DFT results

Task: estimate the hybrid DFT (HSE06) result for ordered Ga$_{0.25}$Al$_{0.75}$P$_{0.25}$As$_{0.75}$ (No. 8).
Answer: calculated band gap E$_{g}$ 2.1 eV

Q: What does vdW-DF give for Ni3In (P63/mmc) (+1.5% biaxial strain in the (11-20) plane)?
A: The density of electronic states g(E) within roughly 0.2 eV on either side of the Fermi level is 1.452 states/eV per atom and the max. atomic spin moment m$_{s}$ is 0.001 Bohr magnetons.

Task: estimate the hybrid DFT (HSE06) result for Zn$_{3}$InAlSe$_{3}$S$_{3}$ (No. 1).
Answer: calculated band gap E$_{g}$ 2.7 eV

Task: estimate the vdW-DF2 result for Na3Sr3P2Sb (P-62m).
Answer: Hill-averaged shear modulus G$_{H}$ 25.85 GPa, Hill-averaged Young's modulus 62.05 GPa, C$_{11}$ 65.07 GPa, C$_{12}$ 16.23 GPa and C$_{13}$ 18.01 GPa

Task: estimate the GAM result for MoIr$_{5}$ (No. 65).
Answer: volume per atom 14 A^3/atom

Task: estimate the DFT (LDA) result for MnRuCoAl (F-43m).
Answer: net magnetic moment μ 0.8 μ_B/atom

Q: What does MACE-MPA-0 (machine-learned potential) give for YGa3Al2 (P-3m1)?
A: The lowest zone-center optical phonon frequency (negative if imaginary) is 81.40 1/cm.

Task: estimate the DFT (r2SCAN) result for ordered In$_{0.25}$Ga$_{0.75}$P$_{0.5}$Sb$_{0.5}$ (No. 156) (at the lattice parameters of InAl$_{3}$P$_{2}$Sb$_{2}$).
Answer: density of electronic states g(E) within roughly 0.2 eV on either side of the Fermi level 0.031 states/eV per atom